First-principles data

| compound | system | functional | remark | ΔE_ads (negative for stable adsorption) [eV] | adsorption energy difference from the bare surface (positive if weaker) [eV] |
|---|---|---|---|---|---|
| NiCp2 adsorbed on Ni/Si-terminated NiSi(111) precovered with 5.2 CH3 per nm² | supercell area of 1.54 nm² | r²SCAN+rVV10//rev-vdW-DF2 | the same calculation in rev-vdW-DF2 missed its lab check on clean surfaces | -0.38 | 1.39 |